Simulation summary

## Nb6SnS8 (space group P-3), P atom occupying a S lattice site (PS) (6-fold site), sublattice concentration 1/16
MACE-MPA-0 (machine-learned potential) results
substitutional energy: 0.30 eV

## Ni3In (space group Pm-3m), As atom occupying an In lattice site (AsIn), sublattice concentration 1/8
PET-OMat-S (machine-learned potential) results
substitutional energy: -0.51 eV

## D03 Fe3Ga, Cu atom occupying a Fe lattice site (CuFe) (next to 8 Fe), sublattice concentration 1/24
r2SCAN+rVV10 results
substitutional energy: 0.54 eV

## Sn4S3Se3Te2 (space group Pm), P atom occupying a S lattice site (PS) (site 3 of 3), sublattice concentration 1/6
r2SCAN+rVV10 results
substitutional energy: 1.36 eV

## Sb4Te3 (space group R-3m), Ga atom occupying a Sb lattice site (GaSb) (6-fold site), sublattice concentration 1/16
DFT (LDA) results
remark: doubtful: it includes the strain energy of another functional's geometry
substitutional energy: -0.32 eV

## Ti2SbS (space group R3m), Ge atom occupying a Sb lattice site (GeSb), sublattice concentration 1/16
PET-OMat-S (machine-learned potential) results
substitutional energy: 0.14 eV

## TlGe3SbTe5 (space group Cm), I substituting for Te (site 3 of 5), 1 in 15
DFT-HSE06 results
remark: doubtful: it includes the strain energy of another functional's geometry
substitutional energy: 0.51 eV

## LaCuS2 (space group P21/c), Sb substituting for S (3-fold site), 1 in 16
PET-OMat-S (machine-learned potential) results
substitutional energy: 2.24 eV